First-principles data

Mg3PoSe2 (Imm2) was studied in r²SCAN+rVV10, where its average volume per atom equals 29.1 A^3/atom.